First-principles data

Calculations on P_Te in orthorhombic Y4As3Te (space group #47) (1 of 4 replaced) with DFT (LDA) yield a density of states within about 0.4 eV of the Fermi level of 0.210 states/eV per atom.
With hybrid DFT (HSE06), we obtain for neutral N_i in hexagonal LaCoNi (space group #187) (supercell size: 24 atoms) (remark: doubtful: the average over energy may be far from the value at the Fermi level itself, and can even change the other way) a density of states within about 0.4 eV of the Fermi level of 0.434 states/eV per atom.
Calculations on Sb substituting for Ru in Ru2Al3 (space group I4/mmm) (1 in 10) with DFT (r2SCAN) (remark: doubtful: the average over energy may be far from the value at the Fermi level itself, and can even change the other way) yield a density of states within about 0.4 eV of the Fermi level of 0.276 states/eV per atom.
Calculations on tetragonal Yb2Ni4SnPb (space group #123) with hybrid DFT (HSE06) (remark: doubtful) yield a density of states within about 0.4 eV of the Fermi level of 0.519 states/eV per atom.
With r2SCAN+rVV10, we obtain for a neutral Ti vacancy (site 1 of 3) in Ti5Al2N3 (space group R-3m) (40-atom cell) a density of states within about 0.4 eV of the Fermi level of 0.425 states/eV per atom.
With hybrid DFT (HSE06), we obtain for Nb2TaAu2 (space group Fmmm) a density of states within about 0.4 eV of the Fermi level of 0.508 states/eV per atom.
With WC, we obtain for Hg_In in tetragonal Ca2Au3InAl4 (space group #115) (1 of 4 replaced) a density of states within about 0.4 eV of the Fermi level of 0.411 states/eV per atom.
Calculations on BaIr4Ge6 (space group I-42m) with r2SCAN+SOC yield a density of states within about 0.4 eV of the Fermi level of 0.229 states/eV per atom.
With DFT (r2SCAN), we obtain for neutral Va_C (site 3 of 3) in rhombohedral ordered Hf0.2Ti0.8C (space group #166) (supercell size: 40 atoms) a density of states within about 0.4 eV of the Fermi level of 0.187 states/eV per atom.
With DFT (PBEsol), we obtain for tetragonal Ag2CuNTe4 (space group #113) a density of states within about 0.4 eV of the Fermi level of 0.512 states/eV per atom.
With AM05, we obtain for neutral Va_Ni in cubic MgHfNi4 (space group #216) (supercell size: 24 atoms) a density of states within about 0.4 eV of the Fermi level of 0.779 states/eV per atom.
With r2SCAN+D3(BJ), we obtain for Pd_Nb in 2H-NbS2 (1 of 8 replaced) (remark: doubtful: the cells may differ in a second way, such as a distortion that only some of them made, so their differences needn't come from the stated change) a density of states within about 0.4 eV of the Fermi level of 0.461 states/eV per atom.
With DFT (PBEsol), we obtain for neutral Va_Al (next to 9 Al and 5 Co) in tetragonal Co2Al3 (space group #139) (supercell size: 25 atoms) a density of states within about 0.4 eV of the Fermi level of 0.487 states/eV per atom, a spin polarisation near the Fermi level of 12.78 %, a net spin moment of the cell of 3.308 μB and a largest spin moment on one atom of 0.462 μB.
Calculations on Sb substituting for Se (site 3 of 4) in Nb2WReSe8 (space group Pmm2) (1 in 16) with r2SCAN+D3(BJ) yield a density of states within about 0.4 eV of the Fermi level of 0.308 states/eV per atom, a spin polarisation near the Fermi level of -20.06 %, a net spin moment of the cell of 3.236 μB and a largest spin moment on one atom of 0.475 μB.
Calculations on cubic NbCr4Ga (space group #216) with AM05 yield a density of states within about 0.4 eV of the Fermi level of 0.632 states/eV per atom.
With DFT (PBEsol), we obtain for Mo_Mn in tetragonal MnFe2Cd (space group #123) (1 of 8 replaced) (remark: doubtful) a density of states within about 0.4 eV of the Fermi level of 1.076 states/eV per atom, a spin polarisation near the Fermi level of -26.29 %, a net spin moment of the cell of 58.92 μB and a largest spin moment on one atom of 3.225 μB.
Calculations on Mg_Ti in tetragonal Ti2CrPt2CuAl2 (space group #115) (1 of 8 replaced) with vdW-DF2 yield a density of states within about 0.4 eV of the Fermi level of 0.565 states/eV per atom.
With DFT (r2SCAN), we obtain for neutral N_i in D019 WIr3 (supercell size: 24 atoms) a density of states within about 0.4 eV of the Fermi level of 0.573 states/eV per atom.
Calculations on tetragonal Pt2PdNi9 (space group #123) with DFT (PBEsol) yield a density of states within about 0.4 eV of the Fermi level of 1.495 states/eV per atom, a spin polarisation near the Fermi level of -54.80 % and a largest spin moment on one atom of 0.737 μB.
Calculations on neutral Va_Rh in tetragonal Y4Ru3Rh (space group #123) (supercell size: 32 atoms) with DFT (PBEsol) yield a density of states within about 0.4 eV of the Fermi level of 0.725 states/eV per atom.
With hybrid DFT (HSE06), we obtain for Al_Zn (12-fold site) in monoclinic Sc2Cu2Zn3 (space group #12) (1 of 12 replaced) a density of states within about 0.4 eV of the Fermi level of 0.442 states/eV per atom.
Calculations on tetragonal BaSrGa2Al2 (space group #99) with DFT (r2SCAN) yield a density of states within about 0.4 eV of the Fermi level of 0.268 states/eV per atom.
With DFT (r2SCAN), we obtain for rhombohedral Ba2Sr2Ca3 (space group #166) a density of states within about 0.4 eV of the Fermi level of 1.392 states/eV per atom.
With hybrid DFT (HSE06), we obtain for tetragonal HfAlC2 (space group #123) a density of states within about 0.4 eV of the Fermi level of 0.454 states/eV per atom.